First-principles data

| formula | space group | method | formation energy [eV per atom] |
|---|---|---|---|
| ReSi<sub>2</sub>Zr | Pbam | r2SCAN | -0.67 |
| GeRh<sub>6</sub>Sb<sub>3</sub>Sr | P-6m2 | r2SCAN | -0.62 |